{"compound": "the reaction MoCl4* + Si* → MoCl3* + SiCl* on Si-terminated Mo5Si3(110)", "method": "rev-vdW-DF2", "remark": "the barrier may be far too high, as the path may not begin at the reactant's lowest pose; the path may not begin at the reactant's pose", "length of the breaking Mo-Cl bond in the transition state [Å]": 2.60, "Cl–Si distance in the transition state, forming bond [Å]": 2.46, "TS imaginary mode frequency with a frozen slab (absolute value) [1/cm]": 38, "Q_ads^TS (Bader, net) [e]": -0.88, "ΔZPE‡ (forward) [eV]": -0.02}